Simulation summary

Calculations on Li on Al's site next to a vacancy of N in wurtzite AlN (space group P63mc) (charge -1) with r²SCAN (remark: such values missed their lab check, which had only other elements) yield an Al 2p ΔBE (initial state, defective minus perfect crystal, 3-atom average at 2.4 Å from the defect center) of 0.15 eV, an Al 2p ΔBE (initial state, defective minus perfect crystal, 4-atom average at 3.2 Å from the defect center) of -0.76 eV, an Al 2p ΔBE (initial state, defective minus perfect crystal, 2-atom average at 3.6 Å from the defect center) of -0.74 eV and an Al 2p ΔBE (initial state, defective minus perfect crystal, 2-atom average at 3.8 Å from the defect center) of -0.79 eV.